First-principles data

MgCd4ZnS6 (P3m1) by DFT-HSE06 → calculated smallest direct gap 2.506 eV
HfSn3S7Se (P3m1) by DD-RSH-CAM → calculated smallest direct gap 2.358 eV